Compound & Symmetry & System & Theory & Result \\
\hline
monoclinic SnInNb₃ & #11 & - & r2SCAN meta-GGA & mean Bader charge (Nb) 0.35 e; mean Bader charge (In) -0.42 e; mean Bader charge (Sn) -0.63 e \\
orthorhombic TiAg₂Cs₂Se₄ & #21 & - & r2SCAN+SOC & valence spin splitting 17 meV; conduction spin splitting 0.00 meV; conduction spin splitting coefficient α 0.06 eV Å \\
hexagonal SnZnBa & #187 & Sn-119 Moessbauer spectrometry & r2SCAN meta-GGA & isomer shift against CaSnO3 or SnO2 (Sn) 1.83 mm/s; quadrupole splitting (Sn) 0.40 mm/s; field gradient Vzz (Sn) -4.83 ×10²¹ V/m²; field gradient's asymmetry (Sn) 0.00 \\
monoclinic Cu₅Pd & #12 & - & r2SCAN meta-GGA & formation energy -0.1 eV/atom \\